Simulation summary

Within PBEsol, Er4HgSn4Se11 (C2/m) (remark: 4f moments left out) is found to have a total magnetic moment per atom of 0.00 μB per atom.
MgGeAs2 (I-42d) was studied in r2SCAN with independent particles and r2SCAN's gap, where absorption reaches 1 per μm, where its photon energy at α = 1 × 10⁴ cm⁻¹ equals 1.41 eV.
Within HSE06, Sr3SnTe4 (Fmm2) is found to have a calculated energy gap of 1.64 eV.
NiPtInSb (P3m1) was studied in r²SCAN, where its formation energy equals -0.42 eV per atom.